First-principles data

Q: What does r2SCAN+rVV10 give for the band of the O-H stretch of OH bonded to Si (one mode per cell) at the reacting site before the step O-SiMe3* + GaMe3 → O-GaMe2* + SiMe4 (earlier: SiMe3(NMe2) binds at O-H and loses NMe2 as HNMe2) on Q³ α-cristobalite SiO<sub>2</sub>(101) surface (4.9 SiOH nm⁻²) (1.6 nm² cell) (remark: not checked against measurements)?
A: The I<sub>IR</sub> per cell (E ⊥ surface) is 31 km/mol.